Calculations on cleavage on the (111) plane of BN (F-43m) (with a stepped cut in a cell of 5.11 × 5.11 Å at 60°) with HSE06 on r²SCAN geometries (remark: not checked against measurements; may depend on the slab's thickness; the slab has begun to turn into another phase) yield a relaxed work of separation (both faces together, for the lowest structure found in r2SCAN) of 8.79 J/m².
With r²SCAN+rVV10 on r²SCAN geometries, we obtain for cleavage along the (110) plane of cubic aluminum monophosphide (AlP) (F-43m, No. 216) (cut between atomic planes 1.94 Å apart, with Al and P outermost on both sides) (remark: not checked against measurements) a relaxed work of separation (both faces together, in the 1×1 cell) of 2.35 J/m², a rigid work of separation (both faces together, unrelaxed) of 3.42 J/m² and a peak traction (in rigid separation, estimated at r2SCAN's peak opening) of 20.9 GPa.